* LiZnVO4 (space group Cmcm): HSE06 theoretical E$_{gap}$ 4.64 eV
* F$_{6}$Tl$_{2}$Zr (space group P-3m1): HSE06 theoretical E$_{gap}$ 6.05 eV
* PPd$_{8}$ (space group Cmmm): r²SCAN theoretical E$_{gap}$ 0.00 eV
* InO$_{4}$Rb$_{2}$Sc (space group P2/m), start: r²SCAN: GW (G0W0 from r2SCAN) theoretical E$_{gap}$ 4.91 eV
* Cu$_{2}$PbS$_{4}$Si (space group Pmn2$_{1}$): HSE06 theoretical E$_{gap}$ 2.15 eV; vs lab value: Cu2PbS4Si (α, trigonal): band gap = 1.69 eV
* ZnAl2O4 spinel (space group Fd-3m): PBE0 theoretical E$_{gap}$ 6.72 eV
* AlGd$_{2}$Ru$_{2}$ (space group C2/c): r²SCAN theoretical E$_{gap}$ 0.00 eV
* LuNiSi (space group Pnma): r²SCAN theoretical E$_{gap}$ 0.00 eV